GGA-PBEsol predicts that HfH in P42/mmc has a volume of 12.1 Å³/atom.

r²SCAN predicts that RaAcPtAu3 in #156 has a volume of 27.8 Å³/atom.

r²SCAN+D4 predicts that Al3AsO6 in #147 has a volume of 10.4 Å³/atom.

r²SCAN gives Bi4ZrTi2O12 in Aea2 a volume of 13.6 Å³/atom.

r²SCAN+rVV10 gives rubidium tribromide in #14 a volume of 35.0 Å³/atom.

r²SCAN predicts that Ba2YPaO6 in #225 has a volume of 17.0 Å³/atom.

r²SCAN predicts that Mg4Sb2O9 in #165 has a volume of 10.8 Å³/atom.

r²SCAN gives Be3Al3C3N in #160 a volume of 9.2 Å³/atom.

r²SCAN+rVV10 gives CdTaVO6 in #8 a volume of 12.4 Å³/atom.

r²SCAN predicts that Na2TiMo3O12 in R3 has a volume of 12.4 Å³/atom.

r²SCAN+rVV10 predicts that ScPdAs in #216 has a volume of 18.7 Å³/atom.

r²SCAN+rVV10 predicts that KLi2Cu3As2 in #166 has a volume of 17.6 Å³/atom.